DFT results

Q: What does HSE give for lithium tetraiodoindate (P21/c)?
A: The computed energy gap is 3.19 eV.